Calculated properties

aqueous reaction Si(OH)3-NHSiH3 + F⁻ (Si–N cleavage, SiN_x cluster model), associative pathway, 4 additional explicit waters, etchant concentration 1 mol/L; B3LYP-D4/C-PCM (remark: this method missed its lab check; ωB97M-V's Si-N barriers are far below those from measured etch rates); Gibbs free energy increase at 25 °C between the two points that define the ωB97M-V barrier: 69.0 kJ/mol
Ag [Fm-3m], substitutional Ti dopant; r²SCAN (remark: not checked against measurements); solution energy of Ti relative to bulk Ti: 0.64 eV
WC [P-6m2], Ta atom occupying a W lattice site; r²SCAN (remark: not checked against measurements); dissolution energy of Ta with elemental bulk Ta and W as reference states: -0.20 eV
abstraction SiH2Cl2(g) + F(g) → SiHCl2(g) + HF(g); PBE0-D3(BJ) on a saddle from the learned potential OrbMol-v2 (remark: not checked against measurements; DFT didn't confirm this saddle); E_elec(TS) − E_elec(separated reactants) on the doublet surface: -3.9 kJ/mol
Ni(dmap) adsorbed on Ni/Si-terminated NiSi(111) precovered with 10.4 O per nm², 1.54 nm² cell, dmap: 1-dimethylamino-2-propoxide; rev-vdW-DF2 (remark: this method missed its lab check on clean surfaces; the surface itself rearranges; the layer rearranges into a lower form than its reference; the layer has a lower arrangement that the search missed; may include a further rebuilding of the surface); formation energy E_f with respect to solid nickel and gaseous CH4, H2O, NH3 and H2: 1.69 eV
bare Ta(110), surface Ta atom (bonded to 10 Ta, and to 2 O of the adsorbate; level with the adsorbate-free surface's top heavy atom) beside intact adsorbed hexafluoroacetylacetone (enol), coverage 0.81 per nm²; PBEsol ΔSCF on r2SCAN+rVV10 geometries (remark: its lab check passed, but had no case like this); binding energy of the Ta 4f7/2 photoemission line (zero at the Fermi level, calibrated using one measured line): 22.29 eV; binding energy offset of the tantalum 4f7/2 photoemission peak from the substrate's own peak: 0.72 eV
amorphous indium gallium oxide with an atomic In:Ga ratio of 1:2, Ga atom (bonded to 4 O at 1.82 to 1.88 Å), defect-free, melt-quenched sample 3; r²SCAN (remark: such values missed their lab check; a learned potential made the glass); nuclear quadrupole coupling constant C_Q of ⁷¹Ga: -18.1 MHz; ηQ: 0.29
ordered Mg0.125Zn0.875Se [F-43m], interstitial Pd atom, atomically ordered alloy; r2SCAN with HSE06 band edges (remark: a lower state may be missing; such peaks were too low in GaN); luminescence band maximum for radiative capture of an electron by the defect with charge +1: 1.22 eV
amorphous indium zinc oxide with an atomic In:Zn ratio of 1:2, O atom (bonded to 4 Zn; 3.75 Å from the defect) at an O vacancy holding one H (charge -1; as H on metal; the missing O was bonded to 4 Zn; nearest metals Zn at 1.7 Å, Zn at 1.8 Å, Zn at 2.3 Å, Zn at 3.2 Å and Zn at 3.4 Å); r²SCAN (remark: not checked against measurements; a learned potential made the glass; it may ionize in a larger cell; metals trap two of the electrons, and in HSE06 such forms are almost never as stable as charge +1; includes a lasting rearrangement of the glass; without the cell's charged background, about 0.2 eV higher per unit of positive charge; with the core hole its sign may differ); O 1s BE shift (initial state only) vs. mean O BE of the defect-free film: 0.05 eV; defect-induced initial-state shift in the O 1s binding energy of the same atom: -0.07 eV
the reaction POF3* → PF2O* + F* on Pt(111); harmonic transition-state theory on RPBE//rev-vdW-DF2 (remark: the saddle is mainly another motion than the bond's breaking; the reactant is unbound in this method, so this means little); log10 of the forward rate constant in s⁻¹ at 200 °C: -1.0; log10 of the forward rate constant in s⁻¹ at 300 °C: 1.0; log10 of the forward rate constant in s⁻¹ at 400 °C: 2.5
AlEt₃ adsorbed on clean Al(111), adsorbed as the whole molecule, 0.91 per square nanometre; r2SCAN+rVV10 (remark: this method missed its lab check; counts from the monomer, though the vapour can be largely dimers); Ead (negative values indicate attraction to the surface): -0.85 eV
an N vacancy near the interface of HfO2 on GaN(0001), 1.5 Å into the GaN from interface 1, the Ga face, (0001), of GaN against HfO2, at a site bonded to 4 Ga; HSE (remark: one site in one model; this method missed its lab check); a_iso (69Ga, atom with the most spin, q = -2): 2477.4 MHz
anatase TiO2 [I41/amd], Al on Ti's site next to N on O's site, charge +1, spin 1/2, about Cs symmetry, nucleus: O with 3 Ti at 1.92 to 1.99 Å, 3.68 Å from the atom with the most spin, mean of 2 alike; DD-PBE0 on HSE06 geometries; ¹⁷O isotropic hyperfine coupling constant: -2.18 MHz; anisotropic ¹⁷O hyperfine coupling constant b (A∥ = a + 2b): -1.14 MHz; ¹⁷O nuclear quadrupole coupling e²Qq/h: -1.11 MHz; local spin population from Voronoi analysis: 0.006 electrons
MoP [P-6m2], Ga migration by the vacancy mechanism, on P's site, paired with a vacancy of P, rich limits set by the pure elements or spontaneous vacancies, ignoring other compounds; RPBE on r2SCAN geometries (remark: the same calculation in r2SCAN missed its lab check; diffusion in real samples may be far faster); Mo-rich activation energy for diffusion via equilibrium vacancies: 3.36 eV; P-rich activation energy for diffusion via equilibrium vacancies: 4.61 eV
rock-salt MgO, pair made of a Ga atom occupying a Mg lattice site and a Ti atom occupying a Mg lattice site, charge -1, spin 1, about C2v symmetry, nucleus: O with 5 Mg at 1.97 to 2.15 Å, 3.63 Å from the atom with the most spin, mean of 2 alike; HSE; ¹⁷O isotropic hyperfine coupling constant: 0.59 MHz; anisotropic ¹⁷O hyperfine coupling constant b (A∥ = a + 2b): -0.69 MHz; ¹⁷O nuclear quadrupole coupling e²Qq/h: 0.84 MHz; quadrupolar asymmetry parameter ηQ: 0.10; local spin population from Voronoi analysis: 0.002 electrons; p-orbital spin population in the atom's PAW sphere: 0.002 electrons
SiO2 on the polar faces of 4H-SiC (model 3), Si atom (bonded to 1 H at 1.81 Å and 3 C at 1.84 to 1.86 Å; bonded to the added H; 5.9 Å into the 4H-SiC from the interface at the Si face (0001) of 4H-SiC) at interstitial H (charge +1; 4.5 Å into the 4H-SiC from the interface at the Si face (0001) of 4H-SiC) in a stack; r2SCAN ΔSCF on HSE06 geometries (remark: atoms' shifts narrowly missed their lab check; one small model of the interface; the frozen core made Si's shifts 12% too large in test molecules); EB(Si 2p) − ⟨EB⟩(Si 2p inside defect-free 4H-SiC): 1.04 eV